First-principles data

compound; space group; case; method; remark; result
Sr5CaO6; C2/m; -; HSE; -; Sr–neighbour distance averaged over the 6 closest atoms 2.568 Å
CsCl2; C2/m; -; HSE03; -; theoretical min. direct gap 3.264 eV
Y2CuAl7; P4mm; neutral Al monovacancy (site 2 of 5), 30-atom supercell, referenced to the pure elements; LDA; doubtful: it includes the strain energy of another functional's geometry; ΔE_f 0.53 eV
IrCo3Ni2; P3m1; (11-20) surface, 5.1 Å thick film; LDA; doubtful: it includes the strain energy of another functional's geometry; surface energy γ 3.35 J/m2
Mo3MnGa2C2; P3m1; neutral Mo monovacancy (site 1 of 3), 32-atom supercell, referenced to the pure elements; HSE; doubtful: it includes the strain energy of another functional's geometry; ΔE_f 1.83 eV
SnGe4Se2Te3; R3m; Sb-on-Se substitution (site 1 of 2), 1 of 8 replaced; vdW-DF-cx; doubtful: it includes the strain energy of another functional's geometry; substitution energy 0.80 eV
Sb3AsS6; -; neutral S vacancy (site 5 of 6) in a sheet, 40-atom cell, from the pure elements; r²SCAN; doubtful: it includes the strain energy of another functional's geometry; ΔE_f 1.30 eV
Ti3Pt3GeSi2; Imm2; Nb-on-Ti substitution (site 1 of 2), 1 of 12 replaced; r²SCAN; -; "lattice constant a 4.174 Å; b-axis lattice constant 12.52 Å; lattice constant c 5.901 Å; average distance from the impurity site to the 4 nearest atoms 2.574 Å; change in cell volume per atom 0.441 %"
CsTe2O6; Fd-3m; neutral Te self-interstitial, 36-atom supercell, referenced to the pure elements; PET-OMat-S (machine-learned potential); -; ΔE_f 2.38 eV
Mg3In; P63/mmc; Ge-on-In substitution, 1 of 12 replaced; rVV10; doubtful: it includes the strain energy of another functional's geometry; substitution energy 0.04 eV
NbS2H; R3m; 2D form, 3-layer-thick film; mTASK; -; theoretical min. direct gap 2.919 eV
HfMoN2; P312; vanadium-on-Mo substitution (site 3 of 3), 1 of 9 replaced; r2SCAN+SOC; doubtful: it includes the strain energy of another functional's geometry; substitution energy -0.87 eV